Simulation summary

Task: estimate the r2SCAN molecular dynamics result for the recoil ejection of HfBr2 from the surface of reconstructed bare m-HfO2 (001), with O swapped for 2 Br at 2.8 nm⁻² (kick along the outward normal to the group HfBr2 as a whole with ligands that it shared with its neighbours, which has 3 Hf-O and 2 Br-Hf bonds to the surface and whose Hf lies 2.47 Å below the highest atom, 1.06 nm² cell at 0 K, one trajectory after a recoil of 11.77 eV, the departing fragment being the kicked atoms with any ligands that hung on them, less any that have broken away) (remark: may be off, as the trajectory didn't conserve energy well).
Answer: kinetic energy of the departing fragment along the normal (at 284.03 fs) 0.55 eV and kinetic energy of the departing fragment along the normal (at 380.03 fs) 0.53 eV